First-principles data

tetragonal Ta₄AlSi (No. 97); r²SCAN (remark: metallic, and in good metals electrons carry most of the heat); electronic thermal conductivity from the Wiedemann–Franz law at 300 K: 17 W/m-K; B/G ratio: 1.68; longitudinal elastic wave velocity (vl): 5.36 km/s; vt: 3.09 km/s; average acoustic velocity: 3.43 km/s; θ_Debye: 401 K; minimum lattice thermal conductivity: 0.99 W/m-K
monoclinic Li₂CuHgF₆ (No. 14); r2SCAN+U; enthalpy of formation: -2.28 eV/atom
Bi3ScO7 (C2221); r²SCAN; imaginary dielectric function ε2 (interband only) at 0.5 eV: 34; imaginary dielectric function ε2 (interband only) at 0.75 eV: 11; imaginary dielectric function ε2 (interband only) at 1 eV: 3.2; imaginary dielectric function ε2 (interband only) at 1.25 eV: 1.2; imaginary dielectric function ε2 (interband only) at 1.5 eV: 1.4; imaginary dielectric function ε2 (interband only) at 2 eV: 2.7
orthorhombic Ti₆Mn₅Ir (No. 71); r²SCAN; PDOS(EF) of titanium 3d orbitals per eV per atom of Ti: 0.41; PDOS(EF) of manganese 3d orbitals per eV per atom of Mn: 0.80; PDOS(EF) of iridium 5d orbitals per eV per atom of Ir: 0.14